Simulation summary

Task: estimate the GGA-PBEsol result for Al₅PSb₄ (I-4).
Answer: long-wavelength refractive index (mean over directions) 3.388

Q: What does PET-MAD-S 1.6 (machine-learned potential) give for PbCdSn₂TeSe₃ (Pmmm)?
A: The highest zone-centre vibration of the computed cell is 137.7 cm⁻¹ and the energy of mixing from PbCdSn2Se4 and PbCdSn2Te4 in the Pmmm structure is 13.21 meV/atom.